| Formula | Symmetry | Theory | Remark | top zone-centre optical mode [1/cm] |
|---|---|---|---|---|
| Sr2HfTiO6 | Amm2 | MACE-MPA-0 (machine-learned potential) | without LO-TO splitting | 778 |